Within SevenNet-0 (machine-learned potential), lanthanum diarsenide (P2₁/c) is found to have a formation energy of -1.07 eV/atom.
β-sodium thioantimonate was studied in r2SCAN+D4, where its formation energy equals -0.98 eV/atom.
In₄SiGe₃O₁₄ (R-3m) was studied in SCAN+rVV10 (remark: doubtful: it includes the strain energy of another functional's geometry), where its formation energy equals -2.08 eV/atom.
V₂TaC₃ (P-6m2) was studied in DFT (PBEsol), where its formation energy equals -0.15 eV/atom.
Al₂Mo₃Nb₃C₄ (P3m1) was studied in DFT (PBEsol), where its formation energy equals -0.30 eV/atom.
Within mBEEF, Pb₂SrBaO₆ (Imm2) is found to have a formation energy of -1.92 eV/atom.
HgMn₂Mg₃S₆ (P3m1) was studied in vdW-DF (remark: not the ground state; doubtful: it includes the strain energy of another functional's geometry), where its formation energy equals -1.16 eV/atom.
Within WC, VTa₃Hf₂C₄ (C2) (remark: doubtful: it includes the strain energy of another functional's geometry) is found to have a formation energy of -0.76 eV/atom.
Si3GeN4O2 (P1) was studied in DFT (PBEsol), where its formation energy equals -1.45 eV/atom.
Within PET-OMat-S (machine-learned potential), AgLa₃ (P4/mmm) is found to have a formation energy of -0.13 eV/atom.
Within hybrid DFT (HSE06), MoW₂Si₂C₅ (P3m1) is found to have a formation energy of 0.39 eV/atom.
InSc₃LaN₅ (Imm2) was studied in optB88-vdW (remark: doubtful: it includes the strain energy of another functional's geometry), where its formation energy equals -1.52 eV/atom.
Ta₄Sr₂Pb₃Ba₃O₁₈ (P-6) was studied in SevenNet-0 (machine-learned potential), where its formation energy equals -2.64 eV/atom.
Within hybrid DFT (HSE06), Hf2Zr2Co4ZnCd (C2) is found to have a formation energy of 0.00 eV/atom.
Within DFT (PBEsol), Y3In3ZrTe8 (R-3m) is found to have a formation energy of -0.93 eV/atom.
Within WC, CdSrO₂ (R-3m) (remark: doubtful: it includes the strain energy of another functional's geometry) is found to have a formation energy of -1.92 eV/atom.
AlGa₂InP₄ (Pm) was studied in DFT (r2SCAN), where its formation energy equals -0.52 eV/atom.
Within PET-MAD-S 1.6 (machine-learned potential), AlGaCaS₄ (Cmcm) is found to have a formation energy of -1.45 eV/atom.
Within PET-OMat-S (machine-learned potential), Al₃In₅P₄Sb₄ (R3m) is found to have a formation energy of -0.18 eV/atom.
Within LAK, AlGaB₂N₄ (Pm) is found to have a formation energy of -0.94 eV/atom.
Hg₃MgS₂Te₂ (Amm2) was studied in WC (remark: doubtful: it includes the strain energy of another functional's geometry), where its formation energy equals -0.35 eV/atom.
Within N12, Rb₂SiGeH₆ (Pm) is found to have a formation energy of -0.04 eV/atom.
CdMg₃O₄ (P3m1) was studied in WC, where its formation energy equals -2.26 eV/atom.
Sn₃Zn₄GeN₈ (P1) was studied in DFT (r2SCAN), where its formation energy equals -0.14 eV/atom.
Within hybrid DFT (HSE06), Cu₂C (Fm-3m) is found to have a formation energy of 1.08 eV/atom.
TaSiCSn (R3m) was studied in AM05, where its formation energy equals 0.72 eV/atom.
Cd2MgZnS2Se2 (Pm) was studied in PET-OMAD-S (machine-learned potential), where its formation energy equals -0.81 eV/atom.
Al₂GaPdIr₂Ti₃ (Amm2) was studied in hybrid DFT (HSE06), where its formation energy equals -0.96 eV/atom.
cubic perovskite barium metasilicate was studied in DFT (r2SCAN), where its formation energy equals -2.72 eV/atom. In experiments on BaSiO3 (P212121), the formation enthalpy is -388.7 kcal/mol (298 K).
RuZrTe (F-43m) was studied in AM05, where its formation energy equals -0.69 eV/atom.
Within DFT (PBEsol), CaSn4Se3S2 (Cm) is found to have a formation energy of -0.77 eV/atom.
Within rev-vdW-DF2, BaAg2SiSe2Te2 (C2) (remark: doubtful: it includes the strain energy of another functional's geometry) is found to have a formation energy of -0.62 eV/atom.